Calculated properties

| Crystal | Space group | Case | Functional | Remark | Result |
|---|---|---|---|---|---|
| non-crystalline In–Ga–Zn oxide with [In]:[Ga]:[Zn] = 2:1:2 | - | Zn atom (neighbours O at 1.98, 1.99, 2.06 and 2.08 Å; nearest metal Zn at 2.82 Å; 4.18 Å from the defect) at an O vacancy with one H 3.8 Å away (charge 0; as H on metal; the missing O was bonded to 2 In and 1 Zn; the metals nearest to the vacant site are Zn at 1.6 Å, Ga at 1.8 Å, Zn at 2.2 Å, Zn at 3.1 Å and In at 3.1 Å) | HSE06 on r2SCAN geometries | not checked against measurements; a learned potential made the glass; the isotropic part lacks core polarization; this form is never the stable one in HSE06 | isotropic ⁶⁷Zn hyperfine coupling 23.5 MHz; principal ⁶⁷Zn hyperfine value (smallest in size) 22.7 MHz; principal ⁶⁷Zn hyperfine value (middle in size) 22.9 MHz; principal ⁶⁷Zn hyperfine value (largest in size) 25.0 MHz |
| rhenium cluster (n = 5) on a bare TaN(100) substrate in the distorted cubic phase | - | putative global minimum, unreacted with the surface | PBEsol | the same calculation in r2SCAN+rVV10 missed its lab check; rests on an intact structure that is metastable against reacting with the surface; a soft, vacancy-free slab, unlike the real crystal | binding energy per atom against isolated adatoms (positive if bound) 1.78 eV; energy to detach one atom as an isolated adatom 2.88 eV; energy per atom relative to the bulk metal 2.02 eV; binding energy per atom against free atoms (positive if bound) 6.77 eV; energy to split into adsorbed clusters of 3 and 2 atoms 3.73 eV |
| hafnium zirconate (HfZrO₄) | Pc | Y-La pair (Y_Zr–La_Hf), polar orthorhombic phase, Hf and Zr in alternate (001) planes, charge -1, spin 1/2, about C1 symmetry, nucleus: Y with 7 O at 2.16 to 2.37 Å, part of the defect, 6.97 Å from the atom with the most spin | HSE06 | this charge is never the stable one; the defect's images may have set the spin's place; the isotropic part lacks core polarization | principal ⁸⁹Y hyperfine value (smallest in size) 0.05 MHz; principal ⁸⁹Y hyperfine value (middle in size) 0.11 MHz; principal ⁸⁹Y hyperfine value (largest in size) 0.12 MHz |
| clean (110) surface of InAs | - | etch step (*AsF)(*F)2InF → the surface without it + InF3(g) (InF3 leaving; once the site has reacted with 3 F2), 1.57 nm² supercell | rev-vdW-DF2//r2SCAN+rVV10 | not checked against measurements; it's only for a move to another site; the saddle covers only part of the step; the saddle may be that of another motion | activation barrier 0.26 eV; reverse barrier (from the adsorbed products) 0.26 eV; overall barrier (largest rise from any state to a later one, desorption included) 1.78 eV |
| hydroxylated monoclinic-phase HfO₂ (001), bridging OH density 7.6 per nm² | - | ordered monolayer of the silanetriol C10H7F17O3Si (O-H* + R-Si(OH)3 → O-Si(OH)2R* + H2O, R = 1H,1H,2H,2H-perfluorodecyl), 3.79 molecules per square nanometre, with 1 in the computational cell | rev-vdW-DF2 | not checked against measurements; the silanes aren't cross-linked | reaction energy per molecule (from the uncoated surface and the gas, negative if favourable) -1.80 eV; reaction energy per area (from the uncoated surface and the gas, negative if favourable) -6.8 eV/nm² |
| gaseous Hf(MeCp) | - | name: (methylcyclopentadienyl)hafnium | binary-encounter-Bethe (BEB) theory on G0W0 levels//ωB97X-D3(BJ) | not checked against measurements | total electron-impact ionization cross section at 8 eV 1.83 Å²; total electron-impact ionization cross section at 10 eV 3.66 Å²; total electron-impact ionization cross section at 12 eV 5.51 Å²; total electron-impact ionization cross section at 15 eV 8.13 Å²; total electron-impact ionization cross section at 20 eV 12.5 Å²; total electron-impact ionization cross section at 30 eV 18.0 Å² |
| the gas-phase protolysis Pt(MeCp)(CH3)I2 + HI → Pt(MeCp)I3 + CH4 | - | - | transition-state theory with Eckart tunneling on ωB97M-V//ωB97X-D3(BJ) | this method missed its lab check on rates | log10 of the reaction probability per collision (100 °C, high-pressure limit) -23.7; log10 of the reaction probability per collision (200 °C, high-pressure limit) -19.7; log10 of the reaction probability per collision (300 °C, high-pressure limit) -17.0; log10 of the reaction probability per collision (400 °C, high-pressure limit) -15.2 |
| single Sb atom adsorbed on Al(110) | - | - | transition-state theory on r2SCAN+rVV10 | this method missed its lab check on barriers; the prefactor is assumed, and may be tenfold off | rate per path of exchange with a surface atom (25 °C) 0.091 s⁻¹; rate per path of exchange with a surface atom (100 °C) 38 s⁻¹; rate per path of exchange with a surface atom (250 °C) 37000 s⁻¹; rate per path of exchange with a surface atom (400 °C) 1.7e+06 s⁻¹ |
| amorphous ternary oxide containing gallium and zinc in a mole ratio of 5 to 1 | - | O atom (neighbours Ga at 1.82 Å (which has 4 O), Ga at 1.95 Å (5 O), Ga at 1.96 Å (4 O); 3.38 Å from the defect) at an O vacancy holding one H (charge -1; as H on metal; the missing O was bonded to 2 Ga and 1 Zn; nearest metals Ga at 1.6 Å, Ga at 1.6 Å, Zn at 2.3 Å, Ga at 2.9 Å and Ga at 3.1 Å) | r2SCAN | not checked against measurements; a learned potential made the glass; metals trap two of the electrons; without the cell's charged background, about 0.2 eV higher per unit of positive charge; with the core hole its sign may differ | initial-state O 1s binding-energy shift (relative to its element's mean in the defect-free film) -0.08 eV; initial-state O 1s binding-energy shift (relative to the same atom without the defect) -0.87 eV |
| amorphous ternary oxide containing gallium and zinc in a mole ratio of 1 to 5 | - | H on metal at an O vacancy holding two H (charge 0) | HSE06 on r2SCAN geometries | such values missed their lab check, which had only other elements; a learned potential made the glass; most sites include a lasting rearrangement of the glass | size of the quadrupole coupling C_Q of ²H (mean over 16 sites) 0.063 MHz; size of the quadrupole coupling C_Q of ²H (lowest of 16 sites) 0.042 MHz; size of the quadrupole coupling C_Q of ²H (highest of 16 sites) 0.093 MHz; scatter (1σ) of the size of the quadrupole coupling C_Q of ²H (over 16 sites) 0.016 MHz; size of the quadrupole coupling C_Q of ²H (mean over the 6 sites where it's bonded to 1 Ga and 1 Zn) 0.069 MHz; size of the quadrupole coupling C_Q of ²H (mean over the 6 sites where it's bonded to 2 Zn) 0.065 MHz |
| the second transition state in the aqueous cleavage of the Si-N bond of Si(NHSiH3)2(NH2)-NH2 (a cluster model of silicon nitride) by HF with H3PO4 | - | 3 further explicit waters, etchant at 1 mol/L, its parts already together, associative path; at this point: Si-N breaks | ωB97M-V/SMD//B3LYP-D4 | - | Si-N Wiberg bond order (bond to the leaving group) 0.04; intrinsic atomic orbital charge on the central Si 1.89 e; intrinsic atomic orbital charge on the leaving N -0.87 e |
| anatase TiO₂ (101) (bulk I41/amd, free-standing slab, 6 cation layers) | - | 2×1 cell with bare faces: 1 Mg substituted for Ti, 1 V_O, 39 Å² cell, dopant layer = 2nd cation layer from the surface | r2SCAN+rVV10 | not checked against measurements | mean change on doping in the bond vectors of cation layer 1 (counted from the face near the dopants) 0.29 Å; mean change on doping in the bond vectors of cation layer 2 (counted from the face near the dopants) 0.35 Å; mean change on doping in the bond vectors of cation layer 3 (counted from the face near the dopants) 0.09 Å; mean change on doping in the bond vectors of cation layer 4 (counted from the face near the dopants) 0.04 Å; mean change on doping in the bond vectors of cation layer 5 (counted from the face near the dopants) 0.02 Å; mean change on doping in the bond vectors of cation layer 6 (counted from the face near the dopants) 0.01 Å |
| surface reaction SiH(CH₃)₃_ads → SiH(CH₃)₂_ads + CH₃_ads on Ru(0001) with an O precoverage of 9.8 × 10¹⁴ atoms/cm² | - | supercell area of 1.02 nm² | rev-vdW-DF2 | the barrier may be too high, as the path starts above the reactants' lowest state; the layer rearranges into a higher form than its reference, and a lower one may exist; DFT didn't follow the whole path | Si-C distance in the transition state (breaking bond) 2.14 Å; magnitude of the transition state's imaginary frequency (rigid slab) 58 cm-1; net Bader charge on the adsorbate in the transition state 0.33 e; zero-point correction to the forward barrier 0.01 eV |
| amorphous ternary oxide containing indium and zinc in a mole ratio of 5 to 1 | - | O atom (bonded to 3 In and 1 Zn; 3.29 Å from the defect) at interstitial H (charge -1; as a hydroxyl; nearest metals In at 2.6 Å, In at 2.8 Å, In at 2.8 Å, In at 2.8 Å and In at 2.8 Å) | HSE06 on r2SCAN geometries | such values missed their lab check; a learned potential made the glass; it may ionize in a larger cell; metals trap two of the electrons, and in HSE06 such forms are almost never as stable as charge +1; includes a lasting rearrangement of the glass | quadrupole coupling C_Q of ¹⁷O 2.79 MHz |
| Ta(CH₃)₃Cl₂ adsorbed on an aluminum-terminated Al₃Ta(110) slab precovered with 17.9 tantalum atoms per nm² | - | supercell area of 1.4 nm² | r2SCAN+rVV10//rev-vdW-DF2 | the same calculation in rev-vdW-DF2 missed its lab check on clean surfaces; it may split as it lands | adsorption energy (negative if bound) -6.30 eV |
| bare In0.5Ga0.5As(110) | - | etch step CH3Cl(g) → CH3 (on 1 As) + Cl (on 1 In) (CH3Cl breaking its C-Cl bond), 1.46 nm² cell | r2SCAN+rVV10 | not checked against measurements; the alloy is an ordered stand-in | adsorption energy before reaction (negative if bound) -0.58 eV; reaction energy (from the separated reactants to the product) -1.49 eV |
| C₂H₅ on acac-precovered Rh(111) (1.9 acac/nm²) | - | 1.57 nm² cell, acac: acetylacetonate | r2SCAN+rVV10//rev-vdW-DF2 | the same calculation in rev-vdW-DF2 missed its lab check on clean surfaces; the slab's lower magnetic state isn't used; the clean surface's cell may differ in width | change in adsorption energy from the clean surface (positive if weaker) -0.05 eV |
| CaMgSi₂O₆ (amorphous) | - | one H2O molecule | transition-state theory on r2SCAN on r2SCAN+rVV10 geometries | not checked against measurements; a learned potential made the glass; may hold only below about 10^-7 Pa; for the intact gas, which may also react with the glass; uncertain by an order of magnitude or more; a real film may be far more permeable; in some cells the gas reacts beyond the saddle, or a lower path may be missing, or one of the path's saddles is unconfirmed, so the barrier may be too low | log10 of the permeability in mol/(m s Pa) (dilute gas, 25 °C, median over 5 cells) -26.5 |
| reaction Al(CH3)3(g) + 1/4 [CuCl]4(g) → Cu(s) + Al(CH3)2Cl(g) + CH3(g) | - | - | RPBE//rev-vdW-DF2 | this method missed its lab check, putting depositions too far uphill | electronic reaction energy 0.59 eV; reaction free energy with each gas at 1 bar (200 °C) 0.06 eV; reaction free energy with each gas at 1 bar (300 °C) -0.04 eV; reaction free energy with each gas at 1 bar (400 °C) -0.13 eV |
| amorphous ternary oxide containing gallium and zinc in a mole ratio of 1 to 2 | - | Zn atom (bonded to 4 O; 3.79 Å from the defect) at an O vacancy holding two H (charge 0; as two H on metals; the missing O was bonded to 2 Ga and 1 Zn; nearest metals Zn at 1.7 Å, Ga at 2.3 Å, Ga at 2.3 Å, Zn at 3.4 Å and Ga at 3.4 Å) | LAK on r2SCAN geometries | such values missed their lab check; a learned potential made the glass | quadrupole coupling C_Q of ⁶⁷Zn 32.8 MHz |
| cubic elemental silicon (Si) | Fd3̄m | Li interstitial at the (111) coherent twin boundary, charge q = +1, vs. its ground-state bulk site | PBEsol on rescaled r2SCAN geometries (VASP) | not checked against measurements | site energy (0.0 Å from the fault's middle, beside 6 Si) -0.140 eV |
| Be atom inserted into amorphous Ta₄N | - | initially placed in the largest voids and relaxed, averaged over sites | r2SCAN | a learned potential made the glass | magnetic moment of Be (at the easiest hop's saddle) 0 μB; distance from Be to its nearest atom (at the easiest hop's saddle) 2.10 Å |
| the reaction Hf(NH3)Cl4* → HfCl4* + NH3* on Hf/N-terminated HfN(100) | - | - | optB88-vdW//rev-vdW-DF2 | this method puts whole depositions too far uphill | reaction energy (each species adsorbed separately) 0.10 eV |
| single Ga atom on freestanding monolayer 1H-MoSe₂ with one Mo and three adjacent Se atoms removed from the upper face | - | adsorption site on approach from below | r2SCAN+rVV10 | this method missed its lab check | height above the sheet's mid-plane -2.69 Å |
| conversion of Co₂(CO)₈(g) + SiH₂Cl₂(g) into Co₂Si(s) + 8 CO(g) + 2 HCl(g) | - | - | ωB97M(2) with measured sublimation enthalpies and rev-vdW-DF2's formation energy of the solid | the same calculation in ωB97M-V missed its lab check | reaction enthalpy at 298 K 8.47 eV |
| an extra Ni atom in amorphous MgAl2O4 | - | charge 0, mean over cells | r2SCAN+rVV10 on r2SCAN geometries | not checked against measurements; a learned potential made the glass | barrier to migrate 10 Å from its lowest site 2.34 eV |
| reactant complex of the gas-phase ligand exchange Rh(EtCp)(chd) + AlCl3 → Rh(chd)Cl + Al(EtCp)Cl2 | - | singlet; chd: 1,3-cyclohexadiene | PBE0-D3(BJ)//ωB97X-D3(BJ) | not checked against measurements | enthalpy at 298 K relative to the separated reactants -88.3 kJ/mol |
| zinc-blende boron monoarsenide | - | B-site Pd | HSE06 | - | zero phonon line (hole capture at charge -1) 1.15 eV |
| amorphous Ru₃₀W₄₅C₂₅ (a-Ru₃₀W₄₅C₂₅) | - | generated by melt quenching | LDA on PBEsol geometries | a learned potential made the glass | density of states at the Fermi level 0.60 states/(eV atom) |
| amorphous ternary oxide containing indium and zinc in a mole ratio of 1 to 3 | - | O atom (bonded to 2 In and 2 Zn; 3.17 Å from the defect) at an O vacancy (charge +2; the missing O was bonded to 2 In and 2 Zn; nearest metals In at 2.4 Å, In at 2.5 Å, Zn at 2.5 Å, Zn at 2.9 Å and Zn at 2.9 Å) | HSE06 on r2SCAN geometries | such values missed their lab check; a learned potential made the glass | quadrupole coupling C_Q of ¹⁷O 2.20 MHz |
| O-containing As vacancy near the interface of Al₂O₃ on an As-terminated GaAs(001) surface | - | 0.7 Å below the upper Al₂O₃/As-terminated GaAs(001) interface (interface 1), in the GaAs | r2SCAN | one site in one model; includes a wider rearrangement of the stack; the defect moves or rebonds away from this site; not checked against measurements | passivation reaction energy (negative if exothermic) exchanging atoms with O2 molecules (Fermi level at mid-gap of GaAs) -5.00 eV; passivation reaction energy (negative if exothermic) from H2O, releasing H2 (Fermi level at mid-gap of GaAs) -2.52 eV |
| rutile tin(IV) oxide | P4₂/mnm | O-site C, M_tot = 1 μ_B at q = +3, M_tot = 0 μ_B at q = +2 | HSE06 | it has rearranged away from the named sites; the same atoms are lower as another defect; one vibration describes it poorly; from an extrapolated curve; such barriers missed their lab check, and real ones can be far lower | classical capture barrier from the configuration-coordinate curves (electron capture at charge +3) 0.36 eV; Marcus capture barrier (electron capture at charge +3) 0.16 eV; Marcus capture barrier (hole capture at charge +2) 0.00 eV |